DD-r2SCANH run on monoclinic Li2 Mg1 O4 Ti1 (space group C2, No. 5) finished: energy by which the lowest direct gap exceeds the band gap with the DD-r2SCANH functional = 0.12 eV